Y3FeIn5 [P-62m] by HISS (remark: not the ground state; doubtful) → V/N 24.2 Å3/atom
Co6FeGe [P-6m2] by HSE06 (remark: doubtful: it includes the strain energy of another functional's geometry) → E_f 0.03 eV/atom